r2SCAN+rVV10 run on antipolar orthorhombic (Pbca) HfO2 with Al on 12.5% of the cation sites and compensating vacancies on 3.12% of the O sites, clamped to the polar phase's (001) plane at +2% biaxial strain, in its own lowest orientation, one quasi-random Hf28Al4O62 cell finished: CN_eff(Al) = 5.1, mean bond distance of Al to its bonded neighbours = 1.942 Å, CN_eff(Hf) = 6.5, mean bond distance of Hf to its bonded neighbours = 2.134 Å, CN_eff(O) = 3.3, mean bond distance of O to its bonded neighbours = 2.105 Å
rev-vdW-DF2 run on reaction Ni(Me-amd)2* → Ni(CH3NC(CH3)NCH2)(Me-amd)* + H* on Ni/Si-terminated NiSi(111) precovered with 3.9 CH3 per nm², 1.54 nm² cell, Me-amd: N,N'-dimethylacetamidinate (remark: this method missed its lab check on clean surfaces' barriers; the layer rearranges into a higher form than its reference, and a lower one may exist) finished: reaction barrier measured from the adsorbed reactant = 0.94 eV, TS energy vs. gas-phase reactant = -2.25 eV, coverage-induced shift of the transition-state energy from its clean-surface value, both relative to the gas phase = 1.22 eV
r2SCAN+rVV10 run on α-cristobalite SiO2(101) with 4.9 single silanols per nm², reaction O-Ta(NMe2)4* + H2S → O-Ta(NMe2)3(SH)* + HNMe2 (co-reactant's ligand exchange; following O-H* + Ta(NMe2)5 → O-Ta(NMe2)4* + HNMe2; the grafted Ta is bonded to one O of the surface), 1.63 nm² cell (remark: charges from the smooth valence density) finished: Bader charge on the reacting Ta atom in the transition state = 2.63 e, Bader charge on the reacting N atom in the transition state = -1.24 e, Bader charge on the reacting S atom in the transition state = -0.33 e, Bader charge on the reacting H atom in the transition state = 0.27 e
r2SCAN-D4//ωB97X-D3(BJ) run on gaseous Cr(C6H6)(CO)2⁺, quartet, cation of: (benzene)dicarbonylchromium finished: sextet–quartet electronic energy gap, E(sextet) − E(quartet) = 0.62 eV
DFT (r2SCAN) run on elemental silicon [Fd-3m], Be substituting for Si at the interstitial-type Frank partial, Burgers vector 1/3⟨111⟩, line along ⟨110⟩, fault plane (111), core structure: 5/7 ring, with every atom fourfold, one defect per 15.4 Å of line (remark: this method missed its lab check) finished: defect–dislocation binding energy at midgap E_F, q = 0 at the core and q = -2 in the bulk, positive for attraction = 1.18 eV, binding energy to the dislocation in charge state 0 (positive = attractive) = 1.57 eV, binding energy to the dislocation in charge state -1 (positive = attractive) = 0.93 eV, binding energy to the dislocation in charge state -2 (positive = attractive) = 0.44 eV
hybrid DFT (HSE06) run on monoclinic ZrO2 [P21/c], Nb on Zr's site next to Si on Zr's site, charge 0, spin 1/2, about C1 symmetry, nucleus: Zr with 7 O at 2.03 to 2.36 Å, 3.5 Å from the atom with the most spin finished: net spin within the atom's Voronoi cell = 0.004 electrons, l = 0 projected spin population in the atom's PAW sphere = 0.001 electrons, d-projected spin magnetization within the atom's PAW sphere = 0.003 electrons
r2SCAN+rVV10 run on hydroxylated m-HfO2(-111) slab with 2.3 singly coordinated and 2.3 bridge-bonded OH groups per nm² of surface, surface O atom (bonded to 2 H and Hf; donating an H bond to O; 0.2 Å above the adsorbate-free surface's top heavy atom) beside intact adsorbed Cr(CO)6, surface coverage 0.76 nm⁻² (remark: a bond of the surface opens) finished: interatomic distance between bonded O and H atoms = 0.97 Å, interatomic distance between bonded O and Hf atoms = 2.26 Å, H···O distance of the donated hydrogen bond = 2.04 Å
r2SCAN+rVV10 run on unsupported w-GaN(0001) film (P6_3mc, 6 cation layers), 2×2 slab, F⁻ on the positive side and H⁺ on the negative side, each at a coverage of 4 per 35 Å² (remark: not checked against measurements; the relaxation didn't fully converge) finished: mean bond distance from F to its 2 nearest-neighbor cations at the surface the polarization points toward = 2.08 Å, avg. Bader charge of F (CN = 2, +P surface) = -0.76 e, mean bond distance from F to its 3 nearest-neighbor cations at the surface the polarization points toward = 2.17 Å, avg. Bader charge of F (CN = 3, +P surface) = -0.77 e, mean bond distance from N to its 4 nearest-neighbor cations at the surface the polarization points toward = 1.97 Å, avg. Bader charge of N (CN = 4, +P surface) = -1.53 e
r2SCAN+rVV10 run on a shorted capacitor of wurtzite Al0.86B0.14N (0001) between N-ended VN(111) electrodes, 8 cation planes thick, ordered alloy with zigzag chains of the rarer cation, rock-salt VN strained to fit the film, single domain (remark: the same calculation in HSE06 missed its lab check; an electrode reconstructed; an interface reacted; sensitive to spin) finished: electron barrier height for polarization directed away from the interface = 3.77 eV, E_C − E_F at the interface that the polarisation points towards = 3.59 eV, hole SBH at the interface on the tail side of the polarization vector = 1.37 eV, Φ_p (P pointing toward the interface) = 1.54 eV
HSE06 on r2SCAN geometries run on reduced-density amorphous InGaZnO4 (ρ = 5.24 g cm⁻³), In atom (with a share of the trapped electrons; neighbours O at 2.14, 2.14, 2.14 and 2.61 Å; nearest metal In at 2.86 Å; 1.62 Å from the defect) at an O vacancy with one H 2.6 Å away (charge -1; as H on metal; the missing O was bonded to 2 In and 2 Zn; the metals nearest to the vacant site are In at 1.6 Å, In at 2.0 Å, Zn at 2.2 Å, Zn at 2.3 Å and Ga at 3.4 Å) (remark: such values missed their lab check, which had only other elements; a learned potential made the glass; metals trap two of the electrons, and in HSE06 such forms are almost never as stable as charge +1) finished: C_Q (e²qQ/h) of ¹¹⁵In = -360 MHz, EFG asymmetry parameter η = 0.38
HSE06 on r2SCAN geometries run on amorphous Ga-Zn oxide (Ga:Zn = 1:1), Zn atom (bonded to 3 O; to 4 O without the defect; 2.19 Å from the defect) at an O vacancy (charge +2; the missing O was bonded to 1 Ga and 3 Zn; nearest metals Ga at 2.1 Å, Zn at 2.2 Å, Zn at 2.3 Å, Zn at 2.4 Å and Zn at 3.7 Å) (remark: such values missed their lab check; a learned potential made the glass) finished: ⁶⁷Zn C_Q = 56.5 MHz
r2SCAN+rVV10 run on 3-atom Co cluster on the clean C-type (bixbyite) In2O3(111) surface, lowest-energy structure found, surface reactions included (remark: this method missed its lab check; it reacts with the surface, and a lower structure may well be missing; its magnetic state differs between methods) finished: energy gain per atom on clustering of isolated adatoms (positive if clustering is favourable) = 0.21 eV, cluster binding energy per atom with respect to atoms in vacuum (> 0 if bound) = 3.62 eV